Simulation summary

r²SCAN predicts that Pd5ZnP (P4/mmm) has an average atomic basin volume of palladium from Bader analysis of 15.9 Å^3, an average atomic basin volume of zinc from Bader analysis of 11.5 Å^3 and an average atomic basin volume of phosphorus from Bader analysis of 12.1 Å^3.
r2SCAN+rVV10 gives NaAc2US6 (R3) an average atomic basin volume of sodium from Bader analysis of 8.6 Å^3, an average atomic basin volume of actinium from Bader analysis of 26.5 Å^3, an average atomic basin volume of uranium from Bader analysis of 18.0 Å^3 and an average atomic basin volume of sulfur from Bader analysis of 31.8 Å^3.
HSE gives monoclinic HfZrIr2Sb2 (#6) a computed Eg^dir of 2.03 eV, a computed band gap including spin-orbit coupling of 1.87 eV and a computed lowest direct energy gap with spin–orbit effects of 1.87 eV.
r²SCAN gives tetragonal UPdAs2 (#129) a DOS at EF of 0.43 per eV per atom.
r2SCAN+U+rVV10 gives monoclinic C4H8CrO5 (#15) a conduction-band effective mass of 6.00 m0.
r2SCAN+rVV10 gives Ba2Ni2In (R-3m) an average atomic basin volume of barium from Bader analysis of 47.1 Å^3, an average atomic basin volume of nickel from Bader analysis of 19.2 Å^3 and an average atomic basin volume of indium from Bader analysis of 24.5 Å^3.
r2SCAN+U gives tetragonal NaCeF4 (#141) an E_above_hull of 30 meV atom⁻¹ and a calculated density of 4.50 g cm⁻³.
r²SCAN gives tetragonal Ba2RhPd3Sn4 (#115) an ε′(633 nm) of -8.1 and an Im(ε) at 633 nm of 12.
r2SCAN+rVV10 predicts that Ca4Bi2Te (I-42d) has a m* of holes parallel to the (001) plane of 0.36 m0 and a m*h,∥c of 0.57 m0.
r²SCAN predicts that tetragonal YMgRh4In2 (#123) has a ⟨ε2^inter⟩ (800–2500 nm) of 29.
r²SCAN predicts that hexagonal Y3Pd2Ga3Ge (#189) has a reflectance trough wavelength of 450 nm and a reflectance at the local minimum of the reflection spectrum of 47 %.
r2SCAN+U gives orthorhombic Ni2O(BO3) (#62) a ratio of bulk to shear moduli (K/G) of 2.27, a speed of longitudinal sound waves of 7.36 km/s, a speed of sound (transverse waves) of 3.88 km/s, an average sound speed v_avg of 4.34 km/s, a Debye temperature of 619 K and a minimum phonon thermal conductivity of 1.9 W/m·K.
r²SCAN gives tetragonal SrNi4Sn6 (#121) a shortest Ni–Sn bond length of 2.51 Å and a shortest Sr–Ni bond length of 3.36 Å.
HSE predicts that monoclinic K2Y2NpO6 (#12) has a computed Eg^dir of 3.63 eV.
r²SCAN gives orthorhombic Zr3PdO (#63) a per-atom electron population of the occupied Zr(4d) states of 2.9, an occupied Zr 4d band center relative to the Fermi level of -2.18 eV, a per-atom electron population of the occupied Pd(4d) states of 9.1, an occupied Pd 4d band center relative to the Fermi level of -4.07 eV, a per-atom electron population of the occupied O(2p) states of 4.8 and an occupied O 2p band center relative to the Fermi level of -7.21 eV.
r²SCAN predicts that cubic La3Ni6Ga2 (#229) has an average atomic basin volume of lanthanum from Bader analysis of 22.2 Å^3, an average atomic basin volume of nickel from Bader analysis of 14.3 Å^3 and an average atomic basin volume of gallium from Bader analysis of 17.2 Å^3.